| formula | symmetry | case | theory | remark | loss of lattice thermal conductivity (LTC) at 300 K [%] | additional thermal resistivity at 300 K [m K/kW] |
|---|---|---|---|---|---|---|
| cubic BAs | F-43m | interstitial aluminum (Al_i), [defect] = 1×10²⁰ cm⁻³, q = +1, ignoring scattering from mobile carriers | PBEsol (partly with r2SCAN force constants) + T-matrix and Boltzmann transport | the same calculation in r2SCAN missed its lab check on dopants that give free carriers; rough, as its electronic state depends on the k-points; the force constants are rough | 90 | 7.1 |
| cubic diamond (C) | - | fluorine on a lattice site (F_C), q = +2, S = 1/2, n_def = 1 × 10²⁰ cm⁻³, no scattering by free electrons or holes | r2SCAN + T-matrix and Boltzmann transport | this method missed its lab check on dopants that give free carriers; leaves out scattering by the defect's spin or reorientation | 73 | 1.1 |